First-principles data

transition-state theory on PBEsol with r2SCAN+rVV10's prefactor gives one Cu adatom at the A step of Ir(111), the step with a square microfacet (remark: the same calculation in r2SCAN+rVV10 missed its lab check on barriers) a k_edge per path for hopping along the step foot (T = 25 °C) of 25 s⁻¹, a k_edge per path for hopping along the step foot (T = 100 °C) of 5000 s⁻¹, a k_edge per path for hopping along the step foot (T = 250 °C) of 2.1e+06 s⁻¹ and a k_edge per path for hopping along the step foot (T = 400 °C) of 6e+07 s⁻¹.
transition-state theory on PBEsol with r2SCAN+rVV10's prefactor predicts that a single Ru adatom at a close-packed step of Mo(110) (remark: the same calculation in r2SCAN+rVV10 missed its lab check on barriers) has a k_edge per path for hopping along the step foot (T = 25 °C) of 46 s⁻¹, a k_edge per path for hopping along the step foot (T = 100 °C) of 6600 s⁻¹, a k_edge per path for hopping along the step foot (T = 250 °C) of 1.9e+06 s⁻¹ and a k_edge per path for hopping along the step foot (T = 400 °C) of 4.4e+07 s⁻¹.